Computed values

amorphous InGaZnO4 of low density (4.75 g/cm³), O atom (bonded to 2 In and 1 Ga; to 2 In, 1 Ga and 1 Zn without the defect; 3.26 Å from the defect) at interstitial H (charge -1; as a hydroxyl; nearest metals Zn at 2.3 Å, Ga at 2.3 Å, In at 2.6 Å, In at 2.8 Å and In at 2.8 Å) by LAK on r2SCAN geometries (remark: such values missed their lab check; a learned potential made the glass; it may ionize in a larger cell; metals trap two of the electrons, and in HSE06 such forms are almost never as stable as charge +1; includes a lasting rearrangement of the glass; the sign means little, as η is near 1) -> ¹⁷O quadrupole coupling C_Q (eQV_zz/h) -4.36 MHz
amorphous InGaZnO_x (In/Ga/Zn molar ratio 4/2/3), O atom (bonded to 2 In and 1 Zn at 1.90 to 2.17 Å), quenched, defect-free, sample ID 4 by r2SCAN with semicore states (remark: such values missed their lab check; a learned potential made the glass) -> ¹⁷O quadrupole coupling C_Q (eQV_zz/h) 6.20 MHz
amorphous InGaZnO_x (In/Ga/Zn molar ratio 2/1/2), O atom (bonded to 2 In and 1 Zn; to 3 In and 1 Zn without the defect; 3.86 Å from the defect) at an O vacancy holding one H (charge +1; as H on metal; the missing O was bonded to 1 In, 1 Ga and 2 Zn; nearest metals Zn at 2.0 Å, Zn at 2.0 Å, Ga at 2.2 Å, In at 2.9 Å and Zn at 3.1 Å) by DFT (r2SCAN) (remark: such values missed their lab check; a learned potential made the glass; includes a lasting rearrangement of the glass) -> ¹⁷O quadrupole coupling C_Q (eQV_zz/h) 4.81 MHz, electric field gradient asymmetry parameter 0.70
amorphous InGaZnO_x (In/Ga/Zn molar ratio 2/1/1), O atom (bonded to 3 In and 1 Ga; 3.36 Å from the defect) at an O vacancy (charge 0; the missing O was bonded to 3 In and 1 Zn; nearest metals Zn at 1.8 Å, In at 1.9 Å, In at 2.1 Å, In at 2.2 Å and In at 3.6 Å) by LAK on r2SCAN geometries (remark: such values missed their lab check; a learned potential made the glass; includes a lasting rearrangement of the glass) -> ¹⁷O quadrupole coupling C_Q (eQV_zz/h) -2.58 MHz